DFT results

| Crystal | Symmetry | Theory | Result |
|---|---|---|---|
| La3Co4Sn4 | C2/m, no. 12 | DFT-r2SCAN | DOS at EF with SOC 0.51 per eV per atom |
| Ag4Te2SeS5 | Amm2, no. 38 | r²SCAN+rVV10 | DOS at EF with SOC 0.23 per eV per atom |
| LaIrCuGa5 | Imm2, no. 44 | DFT-r2SCAN | DOS at EF with SOC 0.35 per eV per atom |
| KPtNpS3 | Cmcm | DFT-r2SCAN | DOS at EF with SOC 0.46 per eV per atom |
| Y2RhIrSi4 | Amm2, no. 38 | DFT-r2SCAN | DOS at EF with SOC 0.40 per eV per atom; cohesive energy Ec including the spin-orbit interaction 5.79 eV atom⁻¹ |
| YSc2HfP4 | P2/m, no. 10 | DFT-r2SCAN | DOS at EF with SOC 0.20 per eV per atom; cohesive energy Ec including the spin-orbit interaction 5.62 eV atom⁻¹ |
| PdAu3Zn6 | P2_1/m, no. 11 | DFT-r2SCAN | DOS at EF with SOC 0.26 per eV per atom |
| Zr2TaAu | Pmmm, no. 47 | DFT-r2SCAN | DOS at EF with SOC 0.78 per eV per atom |
| ZrAuZn2 | F-43m, no. 216 | DFT-r2SCAN | DOS at EF with SOC 0.32 per eV per atom |
| MgTiIr2 | P4/mmm, no. 123 | DFT-r2SCAN | DOS at EF with SOC 0.15 per eV per atom; cohesive energy Ec including the spin-orbit interaction 5.62 eV atom⁻¹ |
| HfAg5 | C2/m, no. 12 | DFT-r2SCAN | DOS at EF with SOC 0.46 per eV per atom |
| YPd4Au | F-43m, no. 216 | DFT-r2SCAN | DOS at EF with SOC 0.51 per eV per atom |
| ZnGaBi | F-43m, no. 216 | DFT-r2SCAN | DOS at EF with SOC 0.07 per eV per atom |
| C15 CaPt2 | - | DFT-r2SCAN | DOS at EF with SOC 0.69 per eV per atom; cohesive energy Ec including the spin-orbit interaction 5.13 eV atom⁻¹ |
| NiPd4Au | Pmmm | DFT-r2SCAN | DOS at EF with SOC 0.87 per eV per atom |
| Hf6RhSb2 | P-62m, no. 189 | DFT-r2SCAN | DOS at EF with SOC 0.51 per eV per atom |
| Ta3Ru4Ga | P4/mmm | DFT-r2SCAN | DOS at EF with SOC 0.75 per eV per atom |
| ZrNbAu2Ge4 | P4mm | DFT-r2SCAN | DOS at EF with SOC 0.25 per eV per atom |
| MnAg2Au | I-4m2, no. 119 | DFT-r2SCAN | DOS at EF with SOC 0.34 per eV per atom |
| AuBiSb2 | C2/m, no. 12 | r²SCAN+rVV10 | DOS at EF with SOC 0.32 per eV per atom |
| Sr2PdPt3Ge4 | P-4m2, no. 115 | DFT-r2SCAN | DOS at EF with SOC 0.42 per eV per atom |
| YPd4Au2 | I4/mmm | DFT-r2SCAN | DOS at EF with SOC 0.35 per eV per atom |
| YAu2ZnGa2 | P-3m1 | DFT-r2SCAN | DOS at EF with SOC 0.42 per eV per atom |
| CeThNi2Ge2 | P-3m1, no. 164 | DFT-r2SCAN | DOS at EF with SOC 0.52 per eV per atom |
| VWNi6 | Pmm2, no. 25 | DFT-r2SCAN | DOS at EF with SOC 0.64 per eV per atom; cohesive energy Ec including the spin-orbit interaction 5.10 eV atom⁻¹ |
| HfTiPd2 | P2_1/m, no. 11 | DFT-r2SCAN | DOS at EF with SOC 0.83 per eV per atom |
| HfTi2Ni2Pd2As4 | Pm | DFT-r2SCAN | DOS at EF with SOC 0.16 per eV per atom |
| La2Rh3Sn5 | Ibam, no. 72 | DFT-r2SCAN | DOS at EF with SOC 0.49 per eV per atom |
| Sr6Au5P | Immm, no. 71 | DFT-r2SCAN | DOS at EF with SOC 0.45 per eV per atom |
| Mn2FeIrP2 | Pmc21 | DFT-r2SCAN | DOS at EF with SOC 0.55 per eV per atom; cohesive energy Ec including the spin-orbit interaction 4.60 eV atom⁻¹ |
| AgSbTe | C2/m, no. 12 | r²SCAN+rVV10 | DOS at EF with SOC 0.20 per eV per atom |
| Ba8PdPtAu2 | P2/m, no. 10 | DFT-r2SCAN | DOS at EF with SOC 0.57 per eV per atom |